Simulation summary

PBEsol run on H diffusion along the Σ13 (320)[001] symmetric tilt grain boundary in fcc Cu (remark: the same calculation in r2SCAN missed its lab check) finished: segregation energy referenced to the solute's lowest-energy site in bulk Cu (negative values favor segregation) = -0.25 eV